Calculated properties

compound, symmetry, system, theory, CBM effective mass [mₑ]
Ba2BiTaO6, C2/m, +1.5% biaxial strain in the (010) plane, r²SCAN, 0.51